Computed values

formula  space group  system  theory  remark  isotropic hyperfine interaction with the ²⁹Si nucleus [MHz]  axial spin-dipolar term b of the ²⁹Si A-tensor (A∥ = a_iso + 2b) [MHz]
4H-carborundum  -  magnesium substitutional on silicon, 4H polytype, charge +1, spin 3/2, on the quasi-cubic site of Si, about C3v symmetry, nucleus: Si with 4 C at 1.88 to 1.89 Å, 2.93 Å from the atom with the most spin  hybrid DFT (HSE06)  the isotropic part lacks core polarization  -2.88  -0.20
elemental silicon-I  -  substitutional silver atom, charge 0, spin 1/2, about Cs symmetry, nucleus: Si with 4 Si at 2.35 to 2.37 Å, 2.35 Å from the atom with the most spin, mean of 2 alike  hybrid DFT (HSE06)  not the lowest state that a search found; not HSE06's ground state; may be spin-contaminated; sensitive to the k-mesh; rough, as it's sensitive to the k-mesh; the isotropic part lacks core polarization  18.1  3.13
alpha-quartz silicon(IV) oxide  P3_221  sodium at an interstitial site, charge 0, spin 1/2, about C1 symmetry, nucleus: Si with 4 O at 1.69 to 1.76 Å, with the most spin  DD-PBE0 on HSE06 geometries  this charge is never the stable one; the isotropic part lacks core polarization  -1173  -44.8
beta-trisilicon tetranitride  P6_3/m  complex formed by a nitrogen vacancy and a boron substitutional on silicon, charge +1, spin 1/2, on the N site with 3 Si at a mean 1.73 Å, about Cs symmetry, nucleus: Si with 3 N at 1.69 to 1.70 Å, with the most spin, mean of 2 alike  r²SCAN on HSE06 geometries  this charge is never the stable one; the isotropic part lacks core polarization  -244  -24.9